MgAg2SiS4 (I-42m) was studied in HSE06 hybrid DFT (remark: doubtful: it includes the strain energy of another functional's geometry), where its ΔE_f equals -0.74 eV/atom.

A nanosheet of SnMoSe4 (No. 8) (number of layers: 1) was studied in mBEEF (remark: doubtful: it includes the strain energy of another functional's geometry), where its ΔE_f equals -0.15 eV/atom.

NiPdSn8 (No. 21) was studied in r2SCAN meta-GGA, where its ΔE_f equals -0.08 eV/atom.

Zr4AuAg (No. 123) was studied in optB86b-vdW (remark: doubtful: it includes the strain energy of another functional's geometry), where its ΔE_f equals -0.28 eV/atom.

Within vdW-DF-C09, Sr2LaFe3O9 (No. 164) (remark: doubtful: it includes the strain energy of another functional's geometry) is found to have a ΔE_f of -2.51 eV/atom.

Within PET-MAD-S 1.6 (machine-learned potential), Ti3Ir2In3 (No. 189) is found to have a ΔE_f of -0.60 eV/atom.

Within DFT (PBEsol), rhombohedral perovskite LaCuO3 is found to have a ΔE_f of -2.13 eV/atom.

Mn6CoNiP8 (No. 8) was studied in HSE06 hybrid DFT (remark: doubtful: it includes the strain energy of another functional's geometry), where its ΔE_f equals -0.01 eV/atom.